Calculated properties

| crystal | symmetry | case | theory | remark | result |
|---|---|---|---|---|---|
| C-type scandia | - | Ag incorporated on the Sc sublattice, on the 8a site with 6 O neighbours at a mean 2.12 Å | r2SCAN with HSE06 band edges | such peaks were too low in GaN | PL band maximum ħω_max for radiative capture of a CBM electron in charge state -1 1.84 eV |
| amorphous In₂O₃ | - | In atom (bonded to 5 O; to 6 O without the defect; 2.62 Å from the defect) at an O vacancy holding two H (charge +2; as one H on metal and a hydroxyl; the missing O was bonded to 4 In; nearest metals In at 2.0 Å, In at 2.3 Å, In at 2.4 Å, In at 2.9 Å and In at 4.0 Å) | HSE06 on r2SCAN geometries | such values missed their lab check, which had only other elements; a learned potential made the glass | ¹¹⁵In nuclear quadrupole coupling constant (C_Q) 325 MHz |
| BH₂ adsorbed on the (0001) surface of ruthenium precovered with 1.3 hfac per nm² | - | 1.59 nm² cell, hfac: hexafluoroacetylacetonate | RPBE//rev-vdW-DF2 | the same calculation in rev-vdW-DF2 missed its lab check on clean surfaces; the clean surface's cell may differ in width | change in adsorption energy relative to the clean surface (positive = weaker binding) -0.01 eV |
| interstitial hydrogen in amorphous aluminum tin zinc oxide (Al:Sn:Zn = 1:2:4) | - | mean over 3 sites with 2 Sn + 1 Zn around the hydroxyl's O | HSE06 | a learned potential made the glass; not checked against measurements | Ea,min (single proton hop to another O, q = +1) 0.53 eV |
| α-cristobalite SiO₂(101) with 4.9 Q³ silanols/nm² | - | adsorbed product of the step O-H* + Y(MeCp)3 → O-Y(MeCp)2* + MeCpH, coverage 0.61 per nm² | r2SCAN on r2SCAN+rVV10 geometries | the product may have lower forms | ΔE_vac (adsorbate-covered minus adsorbate-free surface) -0.14 eV |
| the gas-phase reaction Sr(NEt2)2 → Sr(NEt2) + NEt2 | - | - | a collision-limit estimate on r2SCAN-D4//PBE0-D3(BJ) | not checked against measurements | log10 of an upper bound on the high-pressure rate constant in s⁻¹ at 400 °C 0.0 |
| diamond-cubic germanium | - | substitutional N complexed with substitutional C, at the measured lattice, charge 0, spin 1/2, about C3v symmetry, nucleus: Ge with 4 Ge at 2.45 Å, 7.51 Å from the atom with the most spin, mean of 3 alike | HSE06 | the isotropic part lacks core polarization | a_iso(⁷³Ge) -1.31 MHz; uniaxial part (A∥ − A_iso)/2 of the Ge-73 hyperfine tensor -0.40 MHz |
| gas-phase ion-pair formation e⁻ + SiF2(OSiMe3) → SiF(OSiMe3)⁺ + F⁻ + e⁻ | - | - | CCSD(T)//ωB97X-D3(BJ) | not checked against measurements | thermochemical threshold at 0 K 10.35 eV |
| amorphous InGaZnO_x (In/Ga/Zn molar ratio 1/3/2) | - | metal with a share of the trapped electrons at interstitial H (charge -1; with two electrons trapped on metals) | LAK on r2SCAN geometries | such values missed their lab check; a learned potential made the glass; some sites include a lasting rearrangement of the glass; most sites are probably less stable than at charge +1 | largest magnitude of the ⁷¹Ga quadrupole coupling constant C_Q over 20 sites where the metal is Ga 43.0 MHz; standard deviation (1σ) of the magnitude of the ⁷¹Ga quadrupolar coupling constant C_Q over 20 sites where that atom is Ga 8.1 MHz |
| one Zn atom on a free-standing 1H-MoTe₂ sheet with an isolated Mo vacancy | - | - | rev-vdW-DF2 on r2SCAN+rVV10 geometries | the same calculation in r2SCAN+rVV10 missed its lab check | binding energy at the most stable site, relative to the free atom (positive = bound) 1.64 eV; transition-state energy for penetration relative to the free atom -0.13 eV; relative energy of the deepest site (zero: adatom on pristine sheet) -1.50 eV; transition-state energy of through-layer migration, adatom on the pristine layer as reference 0.02 eV |
| TS1 for Si–Ge bond cleavage in Si(OH)₃-Ge(GeH₃)₃ (SiGe cluster model) by aqueous OH⁻ | - | 3 further explicit waters, etchant at 1 mol/L, associative path; at this point: Si-O forms | B3LYP-D4/C-PCM | - | silicon–germanium separation along the bond to the leaving group 2.390 Å; imaginary frequency magnitude 188 1/cm; Si···O distance for the bond being formed 2.358 Å; bond angle between the attacking and departing groups 83 deg |
| hafnon (hafnium orthosilicate) | - | N incorporated on the O sublattice complexed with Al incorporated on the Si sublattice, charge +1, spin 1/2, about C1 symmetry, nucleus: Hf with 8 O at 2.04 to 2.42 Å, 3.32 Å from the atom with the most spin | HSE06 | this charge is never the stable one; the isotropic part lacks core polarization | ¹⁷⁷Hf Fermi contact hyperfine interaction 7.59 MHz; ¹⁷⁷Hf anisotropic hyperfine parameter b (A∥ = a + 2b) 1.13 MHz |
| Zn substituting for Si at the (011) twin boundary in MnP-type NiSi | - | one solute atom per 0.66 nm² | PBEsol | not checked against measurements | min E_seg vs. substitutional solute in bulk NiSi (E_seg < 0: segregation favored) 0.09 eV |
| amorphous InGaZnO_x (In/Ga/Zn molar ratio 1/4/1) | - | O atom (bonded to 1 In and 2 Ga; 3.09 Å from the defect) at an O vacancy (charge +2; the missing O was bonded to 3 Ga; nearest metals Ga at 1.7 Å, Ga at 2.3 Å, Ga at 2.3 Å, Ga at 3.4 Å and Ga at 3.6 Å) | LAK on r2SCAN geometries | such values missed their lab check; a learned potential made the glass | C_Q(¹⁷O) 5.42 MHz |
| t-ZrO₂:Ho (P42/nmc) with 6.25% Ho on the cation sublattice and 1.56% charge-compensating V_O on the O sublattice | - | stress-free, one quasi-random Zr30Ho2O63 cell | LDA | the same calculation in r2SCAN+rVV10 missed its lab check | energy relative to the polar o-phase (Pca2_1) -22.4 meV per formula unit |
| pristine copper (111) substrate | - | C atom (bonded to 2 H, N and C) of intact adsorbed AlH3(NEtMe2), coverage 1.14 per nm² | RPBE ΔSCF on r2SCAN+rVV10 geometries | not checked against measurements; at best metastable, as a reacted form is lower; the hole is probably overscreened in this small cell | core-level C 1s binding-energy shift (relative to C bonded to 2 H, N and C in gaseous AlH3(NEtMe2), after adding the adsorbate-free surface's work function) -1.09 eV |
| Sr interstitial in a-HfO₂ | - | charge +2, Fermi level at mid-gap, mean over cells' lowest sites | DD-PBE0 on r2SCAN geometries | not checked against measurements; a learned potential made the glass; the glass settled further in some cells | solution energy relative to a free Sr atom -5.08 eV |
| one B atom on free-standing monolayer h-BN with a four-atom hole (one B and its three neighbours) | - | - | r2SCAN+rVV10 | barely checked against measurements | binding energy at the most stable site (relative to the free atom, positive if bound) 4.04 eV; change in adsorption energy from the pristine sheet to the deepest site, negative if more strongly bound -3.40 eV |
| a Ge dangling bond (backed by two Si and one Ge) with added SH near the interface of SiO2 on relaxed Si0.5Ge0.5(001) | - | 0.9 Å into the Si0.5Ge0.5 from interface 1 | r2SCAN | one site in one model; the site was built around H, so may be tight; a lower structure may be missing; not checked against measurements | EB vs. free SH radical, positive if bound, constant charge 0 2.57 eV; binding energy of SH (positive for bound) referenced to the free SH radical, EF at the valence-band maximum of Si₀.₅Ge₀.₅ 2.57 eV; SH-radical binding energy, positive if bound, Fermi level at the gap center of Si₀.₅Ge₀.₅ 2.36 eV; SH binding energy (positive = bound), free-radical reference, Fermi level at the bottom of the Si₀.₅Ge₀.₅ conduction band 2.06 eV |
| clean rhodium (111) surface | - | reaction BH3 → BH2* + H* (dissociative adsorption), 0.99 nm² cell | r2SCAN+rVV10 | other bonds change too; r2SCAN+rVV10's magnetism here may be an artefact | change in the product's energy relative to the separated reactants on including ZPE -0.06 eV |
| rutile stannic oxide | - | Mg incorporated on the Sn sublattice, charge -1, 1 unpaired electron, no free-carrier scattering, 1e20 defects/cm³, averaged over directions | r2SCAN + T-matrix and Boltzmann transport | this method missed its lab check on dopants that give free carriers; the defect's scattering is probably a little low; leaves out scattering by the defect's spin or reorientation; the change in the bonds probably reaches beyond the atoms calculated; sensitive to a small gap between the defect's levels | LTC at 300 K with a 20 nm boundary MFP 9.64 W/mK; LTC at 300 K with a 100 nm boundary MFP 16.5 W/mK; LTC at 300 K with a 1000 nm boundary MFP 25.1 W/mK |
| ordered In₀.₂₅Al₀.₇₅As | P4̄3m | Ba incorporated on the In sublattice, an ordered alloy | r2SCAN | - | nearest-neighbour distance dNN of Ba (neighbour: As), charge +1 2.88 Å; magnitude of the Ba displacement from its lattice site for defect charge +1 0.92 Å; nearest-neighbour distance dNN of Ba (neighbour: As), charge 0 2.92 Å; magnitude of the Ba displacement from its lattice site for defect charge 0 0.69 Å; nearest-neighbour distance dNN of Ba (neighbour: As), charge -1 2.97 Å; magnitude of the Ba displacement from its lattice site for defect charge -1 0.50 Å |
| bare m-HfO₂(1̄11) surface | - | Cl atom (bonded to Cl) of intact adsorbed Cl2, coverage 0.76 per nm² | HSE06 ΔSCF on r2SCAN+rVV10 geometries | not checked against measurements; at best metastable, as a reacted form is lower; less sure, as electrons probably drifted into a level that the hole pulls down | BE(Cl 2p3/2) − BE(Cl 2p3/2, Cl bonded to Cl in Cl₂ gas) -2.37 eV |
| transition state for hydrolysis of the Ti-O bond of the Ti(OH)₃-OTi(OH)₃ cluster model of TiO₂ in water | - | 6 further explicit waters, in pure water, hydrolysis; at this point: Ti-O breaks | ωB97M-V/SMD//B3LYP-D4 | - | WBI of the Ti–O bond to the leaving group 0.04; IAO-derived charge of the titanium center 1.39 e; partial charge on the leaving oxygen from intrinsic atomic orbital analysis -0.69 e |